Computed values

With DFT-r2SCAN, we obtain for an In atom (with a share of the trapped electrons; neighbours O at 2.11, 2.12, 2.24 and 2.24 Å; nearest metal Ga at 2.64 Å; 1.62 Å from the defect) at an O vacancy (charge 0; the missing O was bonded to 2 In and 1 Ga; nearest metals In at 1.6 Å, Ga at 1.8 Å, In at 2.7 Å, Ga at 3.0 Å and Ga at 3.3 Å) in a-InGaO (In:Ga = 1:2) (remark: a learned potential made the glass) a sphere-projected s population difference for the same atom (defective minus defect-free) of 0.10. With HSE06 on r2SCAN geometries, we obtain for an O atom (bonded to 3 In; 3.01 Å from the defect) at an O vacancy (charge +2; the missing O was bonded to 3 In; nearest metals In at 2.2 Å, In at 2.4 Å, In at 2.6 Å, In at 3.0 Å and In at 3.4 Å) in amorphous In2O3 (remark: such values missed their lab check; a learned potential made the glass) a ¹⁷O QCC (C_Q) of 5.46 MHz. Calculations on 2H-MoSe2 (P63/mmc) with Cl on 1.56% of the Se sites (5.0×10²⁰ cm⁻³) (bulk layered crystal, periodic array of neutral dopants, at the undoped r2SCAN+rVV10 lattice, a competing form, site symmetry m) with r2SCAN+rVV10 (remark: not checked against measurements) yield an energy relative to the preferred configuration with 3m site symmetry of -0.03 eV, a mean Cl nearest-neighbour bond length of 2.566 Å, a smallest interatomic separation between Cl and its nearest neighbors (NN) of 2.498 Å, a longest bond distance from Cl to its first coordination shell of 2.702 Å, a displacement of the Cl atom from its ideal lattice site of 0.10 Å and a mag. moment/dopant of 0.98 μ_B. Calculations on an Al atom replacing Si at the coincident-lattice interface between tetragonal MoSi<sub>2</sub>(110) and the O-terminated (0001) face of α-quartz SiO<sub>2</sub> (solute on the most compressed Si site, one per 1.59 nm², 9:7 cell match, 19° rotation, SiO<sub>2</sub> strain 4.4% and 4%) with DFT-r2SCAN (remark: not checked against measurements; an idealized interface, with no sites tried inside the SiO2; the partner has distorted) yield a solute segregation energy, referenced to a substitutional site in bulk MoSi<sub>2</sub> (negative values favour segregation) of -0.37 eV. With r2SCAN+rVV10 with PBEsol's Born charges and ε∞, we obtain for 8-formula-unit perovskite CaTiO<sub>3</sub> supercell with 1 K for Ca and 1 Nb for Ti (monodomain at 0 K and constant strain, one unstressed quasi-random configuration, SG P1, pseudocubic lattice parameters a ≤ b ≤ c) (remark: this method missed its lab check; the perovskite cell's tilts and polarity may come from its cation order; the cell is polar, so this may be a frozen ferroelectric's response; r2SCAN+rVV10 overestimates undoped CaTiO3's permittivity) a ΔD/(ε<sub>0</sub> ΔE) along a between E = ±1 MV/cm of 174, a P<sub>ind</sub> at 1 MV/cm along the less polarizable of +a and −a of 11.51 μC/cm², an energy storage density (ESD) at 1 MV/cm in the stiffer of the ±a directions of 4.86 J/cm³, an a-axis polarisation induced by a field of 1 MV/cm in the more polarisable sense of 19.08 μC/cm² and a W<sub>st</sub> (1 MV/cm, E ∥ a, softer sense) of 7.35 J/cm³. With optB88-vdW//rev-vdW-DF2, we obtain for the MoOCl<sub>4</sub> + SiCl<sub>3</sub> → MoOCl<sub>3</sub> + SiCl<sub>4</sub> reaction with all species adsorbed on Si-terminated Mo<sub>5</sub>Si<sub>3</sub>(110) (remark: this method puts whole depositions too far uphill; a bond is so stretched that an adsorbate may be little more than its pieces) a reaction energy for separately adsorbed reactants and products of 0.33 eV. Calculations on the splitting of CHCHN* into HCN* and CH* on the (010) face of NiSi terminated by nickel and silicon (b the shortest axis, c the longest) with rev-vdW-DF2 (remark: the barrier may be too low, as DFT didn't follow the whole path) yield a breaking C–C bond length in the transition state of 2.11 Å, a rigid-slab imaginary frequency at the first-order saddle point, given as a positive number of 220 cm^-1, a Q<sub>ads</sub>^TS (Bader, net) of -2.38 e and a zero-point energy correction to the forward activation energy of -0.09 eV. Calculations on a t-Hf<sub>0.5</sub>Zr<sub>0.5</sub>O<sub>2</sub> (001) slab in vacuum (P42/nmc, 8 cation layers) (orientation given in the axes of a 3.6 × 3.6 × 5.2 Å cell, Hf planes alternating with Zr planes, 2 H<sub>2</sub>O per surface, in-plane cell area 26 Å²) with LDA on r2SCAN+rVV10 geometries (remark: the same calculation in r2SCAN+rVV10 missed its lab check; it may have no barrier to the lower form; only metastable) yield a surface energy σ (mean of both faces, relative to the crystal and free H2O at 0 K) of -0.50 J m⁻² and a mean H<sub>2</sub>O uptake energy per molecule, relative to the adsorbate-free film (negative if downhill) of -1.767 eV. With rev-vdW-DF2 on r2SCAN+rVV10 geometries, we obtain for one Zr atom on free-standing monolayer 1T-PtSe2 with two Se vacancies, one in each face and as close as they can be (remark: not checked against measurements; may not be converged; assumes that the spin changes freely; leaving the opening costs more; at its deepest site the atom has taken the place of one Pt, which it pushed off; a lower state that displaces an atom of the sheet isn't counted) a through-plane migration barrier across the sheet from the deepest site of 1.20 eV. Calculations on an O atom (neighbours Ga at 1.88 Å (which has 4 O), In at 2.13 Å (6 O), In at 2.26 Å (6 O)) in non-crystalline In–Ga–Zn oxide with [In]:[Ga]:[Zn] = 3:2:1 (melt-quench model no. 5, without defects, 1 eV smearing, energy calibration from the experimental ZnO peak position) with r2SCAN with half a core hole (remark: not checked against measurements; a learned potential made the glass) yield a σ<sub>peak</sub> of the O K-edge absorption (single peak) of 1.20 Mb. Calculations on bare buckled-dimer Ge(100), p(2×2) cell, following chlorine adsorption to 9.4 × 10¹⁴ cm⁻² (1.28 nm² supercell) with HSE06//r2SCAN+rVV10 (remark: a rebuilt layer, which a real surface needn't reach; r2SCAN+rVV10 missed its lab check on level shifts) yield a shift of the vacuum level from the unmodified surface, relative to the potential deep in the slab of 1.60 eV. Calculations on thermal ALD of NiAl on Al-terminated NiAl(100) from Ni(Me-amd)2, then AlH3(N(CH3)3) (doses: 10 Pa for 2 s then 100 Pa for 10 s, with 5 s purges, Me-amd: N,N'-dimethylacetamidinate) with a mean-field microkinetic model on RPBE//rev-vdW-DF2 (worse than guessing on published processes) (remark: this model missed its lab check; growth from the precursor alone may be false; the precursor already loosens a ligand as it lands; the model has no sink for the precursor's carbon, so any that stays limits growth; saturation is unsure, as dense layers rebuild the surface; the cycles deposit an excess of the co-reactant's metal, off the film's composition, with solid C favoured; the amount may depend on the film's assumed reach; the co-reactant alone keeps depositing its own metal) yield a net growth per cycle (GPC) of Al at 100 °C of 860 atoms/nm² and a net growth per cycle (GPC) of Ni at 100 °C of 26 atoms/nm².